Calculated properties

bare Rh(111), surface Rh atom (bonded to 9 Rh, and to C of the adsorbate; 0.2 Å above the adsorbate-free surface's top heavy atom; one of 3 alike) beside intact adsorbed Co(CO)3(NO), coverage 1.01 per nm² | PBEsol ΔSCF on r2SCAN+rVV10 geometries (remark: its lab check passed, but had no case like this; at best metastable, as a reacted form is lower) | Rh 3d5/2 core-level binding energy relative to EF (calibrated against one experimental peak): 307.38 eV | Rh 3d5/2 core-level shift with respect to the substrate line: 0.16 eV